DFT (PBEsol) run on amorphous SiO2 slab bearing 4.1 OH per square nanometer of surface, band of the bend of OH bonded to Si (mixed with the motion of the slab's own bonds; the lower in wavenumber of 2 such; one mode per cell) at the reacting site before the step O-H* + SiCl4 → O-SiCl3* + HCl, 1.5 nm² per periodic cell (remark: such values missed their lab check in r2SCAN+rVV10; one small patch, and a learned potential made the glass; less sure, as it couples to atoms that were held) finished: ω_harm = 812 cm-1